La1 Lu1 P5 Y3 (Cm); DFT-HSE06 (remark: doubtful: it includes the strain energy of another functional's geometry); formation energy -1.8 eV per atom
α-dicobalt silicide; DFT-PBEsol; formation energy -0.5 eV per atom [lab value: formation enthalpy -115.9 kJ/mol (298 K)]
Co1 Ni2 Si2 Ti1 (P21/m); PET-OMat-S (machine-learned potential); formation energy -0.6 eV per atom
P2 Rh2 S1 Se1 (P21); AM05 (remark: doubtful: it includes the strain energy of another functional's geometry); formation energy -0.7 eV per atom
Ag2 Se1 Si1 Te2 (Cmc21); DFT-r2SCAN; formation energy -0.2 eV per atom
Al1 Ga1 In4 Zr6 (I4/mmm); DFT-r2SCAN; formation energy -0.5 eV per atom
Co9B2CSn3 (P-3m1); DFT-r2SCAN (remark: doubtful: a missing or small moment may come from starting with too little spin, or none); formation energy 0.1 eV per atom
C8 Mo1 Si6 W1 (Amm2); DFT-PBEsol; formation energy 0.2 eV per atom
Ag2 Ge4 Hf1 Nb1 (Imma); PET-OMat-S (machine-learned potential); formation energy -0.2 eV per atom
ordered Mg0.2Cd0.8O (I4/m); DFT-r2SCAN; formation energy -1.6 eV per atom
Mg2 Sr3 Zn7 (C2/m); PET-OMAD-S (machine-learned potential); formation energy -0.2 eV per atom
RuCo2Cu (R3m); DFT-PBEsol; formation energy 0.2 eV per atom
Al3 Au1 Ru2 (P4/mmm); DFT (LDA) (remark: doubtful: it includes the strain energy of another functional's geometry); formation energy -0.6 eV per atom
Y2Sc4AlIn3N10 (C2); DFT-r2SCAN; formation energy -1.3 eV per atom
Ru1 W8 (I4/mmm); DFT-r2SCAN; formation energy 0.1 eV per atom
Mo1 Ru3 V2 (P4/mmm); DFT-r2SCAN (remark: doubtful: it includes the strain energy of another functional's geometry); formation energy -0.2 eV per atom
O7 Sn2 Sr3 (Cmcm); WC (remark: doubtful: it includes the strain energy of another functional's geometry); formation energy -2.5 eV per atom
Bi4SO3Te2 (C222); DFT-PBEsol; formation energy -0.7 eV per atom
Pd1 V2 (P4/nmm); DFT-r2SCAN; formation energy -0.2 eV per atom
BaIrRh2In4 (R-3m); PET-OMat-S (machine-learned potential); formation energy -0.3 eV per atom
Mg1 O5 Si2 (Cmcm); SevenNet-l3i5+D3(BJ) (machine-learned potential); formation energy -2.7 eV per atom
ordered Hf2.5Ti0.5Si2 (P4/m); MS2 (remark: doubtful: it includes the strain energy of another functional's geometry); formation energy -0.7 eV per atom
Al1 Ga2 Ni4 Y1 (R-3m); DFT-HSE06 (remark: doubtful: it includes the strain energy of another functional's geometry); formation energy -0.6 eV per atom
PdSiSe3 (C2/m); rev-vdW-DF2; formation energy -0.4 eV per atom